Calculated properties

With DFT (r2SCAN), we obtain for RuSiTi2 (I4/mcm) a mass density of 6.16 g/cm³, an energy relative to competing phases of 283 meV/atom, a cohesive energy (E_coh) of 5.65 eV atom⁻¹ and a DOS at EF of 0.68 per eV per atom.

Calculations on O6SiZr2 (P-1) with DFT (r2SCAN) yield a mass density of 5.30 g/cm³ and a cohesive energy (E_coh) of 7.12 eV atom⁻¹.

Calculations on Mg2N6Ti3V (P2/c) with DFT (r2SCAN) yield a mass density of 4.72 g/cm³, an energy relative to competing phases of 6 meV/atom, a cohesive energy (E_coh) of 5.83 eV atom⁻¹ and a DOS at EF of 0.12 per eV per atom.

Calculations on B8Ni (P-1) with DFT (r2SCAN) yield a mass density of 3.56 g/cm³, an energy relative to competing phases of 89 meV/atom, a cohesive energy (E_coh) of 5.99 eV atom⁻¹ and a DOS at EF of 0.13 per eV per atom.